First-principles data

When a complex of a H interstitial and a H interstitial in B1 MgO (charge +1, spin 1/2, about D2h symmetry, nucleus: Mg with 2 H at 1.91 Å and 4 O at 1.95 to 2.07 Å, 2.51 Å from the atom with the most spin, mean of 2 alike) is calculated with PBEsol on HSE06 geometries (remark: this charge is never the stable one), the ²⁵Mg quadrupolar coupling constant CQ is 3.53 MHz and the atomic spin population (Voronoi partitioning) is 0.023 electrons.